Calculated properties

crystal, space group, system, method, remark, result
BN, F-43m, "Ni on B's site, charge -1, spin 1, about Cs symmetry, nucleus: B with 4 N at 1.50 to 1.59 Å, 2.54 Å from the atom with the most spin, mean of 2 alike", PBEsol on HSE06 geometries, -, isotropic component of the boron-11 hyperfine interaction 2.85 MHz; b(¹¹B) (A∥ = a + 2b) 1.10 MHz; ¹¹B quadrupolar coupling constant C_Q -0.59 MHz; Voronoi spin population of the atom 0.010 electrons
the aqueous reaction HOCl + SiH(OH)(GeH3)2 → HCl + SiH(OH)(GeH3)(OGeH3), -, "undissociated molecules at 1 mol/L in pure water, no explicit solvent", r2SCAN-D4/SMD//B3LYP-D4, checked against only a few measurements, Gibbs free energy change for the reaction at 25 °C -362.9 kJ mol⁻¹